Compound & Space group & Case & Theory & Result & lab value \\
\hline
hexagonal CaCo2O4 & P-6 & spin-unpolarized & r2SCAN meta-GGA & theoretical density 5.62 g/cm3; atomization energy per atom 5.08 eV atom⁻¹ & - \\
CO2-I & - & - & r2SCAN+rVV10 & theoretical density 1.81 g/cm3; E_hull (compound itself excluded from the hull) -217 meV per atom; atomization energy per atom 5.85 eV atom⁻¹ & density = 1522 kg/m³ (solid, 213 K) \\
orthorhombic NaInSb4 & Pnma & - & r2SCAN meta-GGA & theoretical density 5.18 g/cm3; E_hull (compound itself excluded from the hull) 12 meV per atom; atomization energy per atom 2.50 eV atom⁻¹ & - \\
tetragonal YBiTe & P4/nmm & - & r2SCAN+rVV10 & theoretical density 7.97 g/cm3; E_hull (compound itself excluded from the hull) -13 meV per atom; atomization energy per atom 4.33 eV atom⁻¹; DOS at EF 0.12 per eV per atom & - \\
wurtzite GaP & P6_3mc & - & r2SCAN meta-GGA & theoretical density 4.13 g/cm3; E_hull (compound itself excluded from the hull) 10 meV per atom; atomization energy per atom 3.63 eV atom⁻¹ & GaP (F-43m): cohesive energy = 3.7 eV per atom; GaP (cubic, F-43m): density = 4.138 g/cm³ (300 K) \\
chalcopyrite CuAlTe2 & - & - & r2SCAN+rVV10 & theoretical density 5.31 g/cm3; E_hull (compound itself excluded from the hull) -32 meV per atom; atomization energy per atom 3.62 eV atom⁻¹ & density = 5.5 g/cm³ (chalcopyrite) \\
orthorhombic ordered Cd0.5Zn0.5Sb2 & F222 & - & r2SCAN+rVV10 & theoretical density 6.30 g/cm3; E_hull (compound itself excluded from the hull) 45 meV per atom; atomization energy per atom 2.38 eV atom⁻¹ & - \\
orthorhombic LuWB4 & Cmmm & - & HSE06 hybrid DFT & theoretical density 10.85 g/cm3; E_hull (compound itself excluded from the hull) 9 meV per atom & - \\
tetragonal LiBiSe2 & P4_12_12 & - & r2SCAN+rVV10 & theoretical density 6.43 g/cm3; E_hull (compound itself excluded from the hull) 27 meV per atom; atomization energy per atom 3.19 eV atom⁻¹ & - \\
orthorhombic Lu3GaSe2 & Immm & - & r2SCAN+rVV10 & theoretical density 9.18 g/cm3; E_hull (compound itself excluded from the hull) -20 meV per atom; atomization energy per atom 5.20 eV atom⁻¹; DOS at EF 0.17 per eV per atom & - \\
orthorhombic VB4 & Immm & - & r2SCAN meta-GGA & theoretical density 4.00 g/cm3; E_hull (compound itself excluded from the hull) 144 meV per atom; atomization energy per atom 6.21 eV atom⁻¹; DOS at EF 0.31 per eV per atom & - \\
rhombohedral ordered GeTe0.75Se0.25 & R3m & - & r2SCAN+rVV10 & theoretical density 5.92 g/cm3; E_hull (compound itself excluded from the hull) 47 meV per atom; atomization energy per atom 3.37 eV atom⁻¹ & - \\
CaPtGe & P213 & - & r2SCAN meta-GGA & theoretical density 7.60 g/cm3; E_hull (compound itself excluded from the hull) 37 meV per atom; atomization energy per atom 4.82 eV atom⁻¹; DOS at EF 0.191 per eV per atom & - \\
orthorhombic V2B3 & Cmcm & - & r2SCAN meta-GGA & theoretical density 5.42 g/cm3; E_hull (compound itself excluded from the hull) 2 meV per atom; atomization energy per atom 6.43 eV atom⁻¹; DOS at EF 0.39 per eV per atom & - \\
orthorhombic KTlTe & Pnma & - & r2SCAN+rVV10 & theoretical density 5.57 g/cm3; E_hull (compound itself excluded from the hull) 10 meV per atom; atomization energy per atom 2.70 eV atom⁻¹ & - \\
Hg3ZnAu8O16 & P-4m2 & - & r2SCAN+rVV10 & theoretical density 9.87 g/cm3; E_hull (compound itself excluded from the hull) 164 meV per atom; atomization energy per atom 3.11 eV atom⁻¹ & - \\